Within B3LYP-D4/C-PCM, the fourth transition state in the aqueous cleavage of the Si-O bond of SiF3-OAl(OH)3⁻ (a cluster model of a silicate of Al) by water (helped by H3PO4) (3 further explicit waters, etchant at 1 mol/L, associative path; at this point: H transfer) is found to have an internuclear distance of the scissile Si–O bond to the leaving group of 1.791 Å and an absolute value of the imaginary frequency of 654 cm⁻¹.
Within B3LYP-D4/C-PCM, the first intermediate in the aqueous cleavage of the Si-O bond of Si-OH at a corner of the cube Si8O12, whose other corners bear H (a cluster model of SiO2) by water (3 further explicit waters, in pure water, associative path; at this point: adduct) is found to have an internuclear distance of the scissile Si–O bond to the leaving group of 1.669 Å.
the second intermediate in the aqueous cleavage of the Si-O bond of SiF3-OAl(OH)3⁻ (a cluster model of a silicate of Al) by F⁻ (3 further explicit waters, etchant at 1 mol/L, associative path; at this point: adduct) was studied in B3LYP-D4/C-PCM (remark: continuum solvation is poor at so high a charge), where its internuclear distance of the scissile Si–O bond to the leaving group equals 1.686 Å.
Within B3LYP-D4/C-PCM, the intermediate in the aqueous cleavage of the Si-O bond of Si(CH3)(OH)2-OSiH3 (a cluster model of a low-k organosilicate) by HF (6 further explicit waters, etchant at 1 mol/L, associative path; at this point: adduct) is found to have an internuclear distance of the scissile Si–O bond to the leaving group of 1.733 Å, a d(Si–F) of the new bond of 1.864 Å and a ∠(new ligand–central atom–leaving group) of 172 degrees.
Within ωB97X-D3(BJ), the transition state for the gas-phase protolysis reaction SiF(OCH₃)₃ + HF → SiF₂(OCH₃)₂ + CH₃OH (on the singlet surface) is found to have a r_Si–O (breaking bond) of 1.77 Å, a MBO(Si–O) for the breaking bond of 0.80, a r_H–F (breaking bond) of 1.25 Å, a MBO(H–F) for the breaking bond of 0.36, a forming Si–F bond length of 2.06 Å and a Mayer bond order of the forming Si-F bond of 0.46.
Within B3LYP-D4/C-PCM, the third saddle point along the neutral hydrolysis path of the Si-O bond of SiF₃-OSi(OH)₃ (cluster model for SiO₂) in water (no further explicit waters, etchant at 1 mol/L, associative path; at this point: Si-O breaks) is found to have an internuclear distance of the scissile Si–O bond to the leaving group of 2.221 Å and an absolute value of the imaginary frequency of 134 cm⁻¹.
the second intermediate in the aqueous cleavage of the Si-O bond of Si(C6H5)(OH)2-OSiH3 (a cluster model of a low-k film or a silane's monolayer) by water (3 further explicit waters, in pure water, associative path; at this point: adduct) was studied in B3LYP-D4/C-PCM, where its internuclear distance of the scissile Si–O bond to the leaving group equals 1.855 Å.
Within B3LYP-D4/C-PCM, the third transition state in the aqueous cleavage of the Si-O bond of SiF3-OSiH3 (a cluster model of SiO2) by acid hydrolysis with H3O⁺ (1 further explicit water, etchant at 1 mol/L, associative path; at this point: Si-O breaks) is found to have an internuclear distance of the scissile Si–O bond to the leaving group of 2.280 Å and an absolute value of the imaginary frequency of 58 cm⁻¹.
the second activated complex formed as water breaks the Si–O bond of SiF₃-OSiH₃ (a cluster mimicking SiO₂) in an aqueous medium (6 further explicit waters, in pure water, associative path; at this point: H transfer) was studied in B3LYP-D4/C-PCM, where its internuclear distance of the scissile Si–O bond to the leaving group equals 1.663 Å and its absolute value of the imaginary frequency equals 265 cm⁻¹.
Within B3LYP-D4/C-PCM, the first intermediate in the aqueous cleavage of the Si-O bond of SiF-O at a corner of the cube Si8O12, whose other corners bear H (a cluster model of SiO2) by HF (3 further explicit waters, etchant at 1 mol/L, associative path; at this point: adduct) is found to have an internuclear distance of the scissile Si–O bond to the leaving group of 1.666 Å.
Within B3LYP-D4/C-PCM, the third intermediate in the aqueous cleavage of the Si-O bond of SiF3-OSiH3 (a cluster model of SiO2) by NH2OH (by its O) (3 further explicit waters, etchant at 1 mol/L, associative path; at this point: adduct) is found to have an internuclear distance of the scissile Si–O bond to the leaving group of 1.719 Å.
Within B3LYP-D4/C-PCM, the second intermediate state on the reaction path for Si–O bond rupture by H₃PO₄ in water-solvated Si(OH)₃-OSi(OH)₃ (cluster model for SiO₂) (2 further explicit waters, etchant at 1 mol/L, associative path; at this point: adduct) is found to have an internuclear distance of the scissile Si–O bond to the leaving group of 1.956 Å.
the third transition state in the aqueous cleavage of the Si-O bond of Si(OH)F2-OH by F⁻ with NH4⁺ (3 further explicit waters, etchant at 1 mol/L, its parts already together, associative path; at this point: Si-O breaks and H transfer) was studied in B3LYP-D4/C-PCM, where its internuclear distance of the scissile Si–O bond to the leaving group equals 1.948 Å and its absolute value of the imaginary frequency equals 730 cm⁻¹.
Within B3LYP-D4/C-PCM, the first intermediate in the aqueous cleavage of the Si-O bond of Si(CH2CH2CF3)(OH)2-OSiH3 (a cluster model of a low-k film or a silane's monolayer) by HF (3 further explicit waters, etchant at 1 mol/L, associative path; at this point: adduct) is found to have an internuclear distance of the scissile Si–O bond to the leaving group of 1.808 Å, a d(Si–F) of the new bond of 1.764 Å and a ∠(new ligand–central atom–leaving group) of 174 degrees.
the second intermediate in the aqueous cleavage of the Si-O bond of Si(OSiH3)(OH)F-OSiH3 (a cluster model of SiO2) by H3PO4 with H3O⁺ (3 further explicit waters, etchant at 1 mol/L, its parts already together, associative path; at this point: adduct) was studied in B3LYP-D4/C-PCM, where its internuclear distance of the scissile Si–O bond to the leaving group equals 1.981 Å.
the second transition state in the aqueous cleavage of the Si-O bond of Si(OH)3-OTi(OH)3 (a cluster model of a silicate of Ti) by HF (3 further explicit waters, etchant at 1 mol/L, associative path; at this point: Si-O breaks) was studied in B3LYP-D4/C-PCM, where its internuclear distance of the scissile Si–O bond to the leaving group equals 2.170 Å and its absolute value of the imaginary frequency equals 162 cm⁻¹.
the third transition state in the aqueous cleavage of the Si-O bond of Si(OH)3-OB(OH)3⁻ (a cluster model of borosilicate glass) by water (helped by NH3) (3 further explicit waters, etchant at 1 mol/L, associative path; at this point: Si-O breaks) was studied in B3LYP-D4/C-PCM, where its internuclear distance of the scissile Si–O bond to the leaving group equals 2.276 Å and its absolute value of the imaginary frequency equals 131 cm⁻¹.
the intermediate in the aqueous cleavage of the Si-O bond of SiH2(GeH3)-OH (a cluster model of SiGe) by F⁻ (3 further explicit waters, etchant at 1 mol/L, associative path; at this point: adduct) was studied in B3LYP-D4/C-PCM, where its internuclear distance of the scissile Si–O bond to the leaving group equals 1.807 Å, its d(Si–F) of the new bond equals 1.849 Å and its ∠(new ligand–central atom–leaving group) equals 175 degrees.
Within B3LYP-D4/C-PCM, the first intermediate in the aqueous cleavage of the Si-O bond of Si(OH)3-OH by H2PO4⁻ (3 further explicit waters, etchant at 1 mol/L, associative path; at this point: adduct) is found to have an internuclear distance of the scissile Si–O bond to the leaving group of 1.694 Å.
the third transition state in the aqueous cleavage of the Si-O bond of Si(OSiH3)(OH)2-OSiH3 (a cluster model of SiO2) by water (2 further explicit waters, in pure water, associative path; at this point: Si-O breaks and 2 H transfers) was studied in B3LYP-D4/C-PCM, where its internuclear distance of the scissile Si–O bond to the leaving group equals 1.802 Å and its absolute value of the imaginary frequency equals 578 cm⁻¹.
Within B3LYP-D4/C-PCM, the first transition state in the aqueous cleavage of the Si-O bond of Si(OH)2-O in the ring Si(OH)2O(SiH2O)4 (a cluster model of SiO2) by water (helped by NH3) (3 further explicit waters, etchant at 1 mol/L, associative path; at this point: Si-O forms and H transfer) is found to have an internuclear distance of the scissile Si–O bond to the leaving group of 1.667 Å, an absolute value of the imaginary frequency of 478 cm⁻¹, a forming Si–O bond distance of 1.950 Å and a ∠(forming bond, bond to LG) of 84 degrees.
Within B3LYP-D4/C-PCM, the third transition state in the aqueous cleavage of the Si-O bond of SiF3-OSiH3 (a cluster model of SiO2) by OH⁻ (6 further explicit waters, etchant at 1 mol/L, associative path; at this point: 2 H transfers) is found to have an internuclear distance of the scissile Si–O bond to the leaving group of 1.783 Å and an absolute value of the imaginary frequency of 744 cm⁻¹.
Within B3LYP-D4/C-PCM, the second transition state in the aqueous cleavage of the Si-O bond of Si(OH)2-O in the ring Si(OH)2O(SiH2O)3 (a cluster model of SiO2) by HF (3 further explicit waters, etchant at 1 mol/L, associative path; at this point: H transfer) is found to have an internuclear distance of the scissile Si–O bond to the leaving group of 1.681 Å and an absolute value of the imaginary frequency of 433 cm⁻¹.
Within B3LYP-D4/C-PCM, the third intermediate in the aqueous cleavage of the Si-O bond of SiF3-OSi(NH2)3 (a cluster model of silicon oxynitride) by H3PO4 (3 further explicit waters, etchant at 1 mol/L, associative path; at this point: adduct) is found to have an internuclear distance of the scissile Si–O bond to the leaving group of 1.775 Å.
the aqueous-phase TS2 for Si-O bond dissociation of the organosilicate low-k dielectric cluster Si(CH₃)(OH)₂-OSi(OH)₃ by H₂PO₄⁻ (3 further explicit waters, etchant at 1 mol/L, associative path; at this point: Si-O breaks and H transfer) was studied in B3LYP-D4/C-PCM, where its internuclear distance of the scissile Si–O bond to the leaving group equals 2.001 Å and its absolute value of the imaginary frequency equals 683 cm⁻¹.
Within B3LYP-D4/C-PCM, the TS3 structure on the Si–O cleavage pathway of SiF₃-OSiH₃ (a molecular model of SiO₂) reacting with HF in water (4 further explicit waters, etchant at 1 mol/L, associative path; at this point: H transfer) is found to have an internuclear distance of the scissile Si–O bond to the leaving group of 1.818 Å and an absolute value of the imaginary frequency of 534 cm⁻¹.
the second transition state of Si-O bond rupture in the wet etching of SiO₂ by aqueous OH⁻ (cluster model Si(OSiH₃)(OH)₂-OSiH₃) (4 further explicit waters, etchant at 1 mol/L, associative path; at this point: Si-O breaks) was studied in B3LYP-D4/C-PCM, where its internuclear distance of the scissile Si–O bond to the leaving group equals 2.275 Å and its absolute value of the imaginary frequency equals 171 cm⁻¹.
the first transition state in the aqueous cleavage of the Si-O bond of SiF2-O in the ring SiF2O(SiH2O)3 (a cluster model of SiO2) by H3PO4 (3 further explicit waters, etchant at 1 mol/L, associative path; at this point: Si-O forms) was studied in B3LYP-D4/C-PCM, where its internuclear distance of the scissile Si–O bond to the leaving group equals 1.618 Å, its absolute value of the imaginary frequency equals 113 cm⁻¹, its forming Si–O bond distance equals 2.208 Å and its ∠(forming bond, bond to LG) equals 83 degrees.
Within B3LYP-D4/C-PCM, the intermediate state in Si-O bond cleavage by OH⁻(aq) in SiO₂ represented by the cluster Si(OH)F₂-OSiH₃ (no further explicit waters, etchant at 1 mol/L, associative path; at this point: adduct) is found to have an internuclear distance of the scissile Si–O bond to the leaving group of 1.674 Å.
Within B3LYP-D4/C-PCM, the second intermediate in the aqueous cleavage of the Si-O bond of Si(CH2Cl)(CH3)2-OSiH3 (a cluster model of a silylated oxide or low-k film) by water (3 further explicit waters, in pure water, associative path; at this point: adduct) is found to have an internuclear distance of the scissile Si–O bond to the leaving group of 1.909 Å.
Within B3LYP-D4/C-PCM, the intermediate in the aqueous cleavage of the Si-O bond of Si(CH3)2-O in the ring Si(CH3)2O(SiH2O) (a cluster model of a low-k organosilicate) by acid hydrolysis with H3O⁺ (3 further explicit waters, etchant at 1 mol/L, associative path; at this point: adduct) is found to have an internuclear distance of the scissile Si–O bond to the leaving group of 1.742 Å.
Within B3LYP-D4/C-PCM, the first intermediate in the aqueous cleavage of the Si-O bond of Si(OH)3-OC2H5 (a cluster model of deposited SiO2) by water (3 further explicit waters, in pure water, associative path; at this point: adduct) is found to have an internuclear distance of the scissile Si–O bond to the leaving group of 1.686 Å.